Computed values

compound, system, method, remark, result
amorphous InGaZnO4 of low density (4.75 g/cm³), "O atom (bonded to 3 Ga; 2.95 Å from the defect) at an O vacancy holding one H (charge -1; as H on metal; the missing O was bonded to 1 Ga and 2 Zn; nearest metals Ga at 1.8 Å, Zn at 2.3 Å, Zn at 2.7 Å, In at 3.1 Å and Ga at 3.8 Å)", LAK on r2SCAN geometries, "such values missed their lab check; a learned potential made the glass; metals trap two of the electrons, and in HSE06 such forms are almost never as stable as charge +1", ¹⁷O quadrupole coupling constant (C_Q) 5.11 MHz
α-Ti, -, hybrid DFT (HSE06), not checked against measurements; the lattice has imaginary phonons at 295 K in one or more functionals, "product of bulk resistivity and electron mean free path for current along a, with constant mean free path 14.1 ×10⁻¹⁶ Ω m²; c-axis ρ₀λ figure of merit in the constant-mean-free-path approximation 11.9 ×10⁻¹⁶ Ω m²; direction-averaged ρ₀λ product (constant mean free path approximation) 13.3 ×10⁻¹⁶ Ω m²"
gaseous SiF(NH2)3, name: triaminofluorosilane, r2SCAN-D4//ωB97X-D3(BJ), not checked against measurements, VIE 8.98 eV; AIE 8.59 eV
TiN(001)/amorphous HfO2/TiN(001) with an excess of 5.2 O atoms nm⁻², O atom (bonded to 3 Hf at 2.04 to 2.18 Å; 2.5 Å from the defect's centre; 4.4 Å into the amorphous HfO2 from the electrode's outer plane) at interstitial O (4.3 Å into the amorphous HfO2 from the electrode's outer plane) in a stack, r2SCAN ΔSCF, "atoms' shifts narrowly missed their lab check; one small model of the interface; the stack has a lower, rebuilt form; includes a wider rearrangement of the stack; atoms move off their sites; the oxide's binding energies are probably too high", "O 1s binding energy relative to the Fermi level, calibrated to one measured line 529.70 eV"
α-cristobalite SiO2(101) with 4.9 F per nm², "ligand transfer F* + AlCl(CH3)2 → CH3* + AlFCl(CH3), which hands CH3 to a top Si atom (originally bonded to 3 O and 1 F), 1.63 nm² cell", rev-vdW-DF2//r2SCAN+rVV10, r2SCAN+rVV10 missed its lab check on barriers; a higher saddle may lie on the way, "E(TS) − E(adsorbed state) 0.82 eV; E_TS − E_separated reactants 0.37 eV; backward barrier from an intermediate 1.56 eV; overall energy barrier, desorption included (largest energy rise from any state to any later state) 0.82 eV"
the reaction Mo(acac)3(g) + 9/2 N2H4(g) → Mo(s) + 9 HCN(g) + 6 CO(g) + 15 H2(g), acac: acetylacetonate, ωB97M-V with measured sublimation enthalpies, this method missed its lab check, reaction enthalpy ΔH at T = 298 K 14.93 eV
the gas-phase dissociative electron attachment e⁻ + Mn(CO)2 → Mn(CO)⁻ + CO, -, CCSD(T)//ωB97X-D3(BJ), not checked against measurements; some of this molecule's thresholds have a large triples correction; spin-contaminated, thermochemical onset at 0 K 0.06 eV
gas-phase dissociation Si(CH2Ph)(OMe)3 → Si(OMe)3 + CH2Ph, -, r2SCAN-D4//ωB97X-D3(BJ), not checked against measurements, ΔE_diss(0 K) 3.25 eV